amorphous Al2O3 on amorphous InGaZn4O7, Al atom (bonded to 5 O at 1.75 to 2.01 Å; 3.0 Å from the defect's centre; 3.1 Å into the amorphous Al2O3 from the interface) at an O vacancy with added S (charge +6; 0.9 Å into the amorphous Al2O3 from the interface) in a stack by HSE06 (remark: one small model of the interface; includes a wider rearrangement of the stack; an unsure alignment; atoms move off their sites; the passivant doesn't stay bonded at the defect) => Al IAO charge (ground state) 1.30 e